First-principles data

Calculations on Zr4PSe5 (C2/m, #12) with PET-OMat-S (machine-learned potential) yield a K_0 of 60 GPa.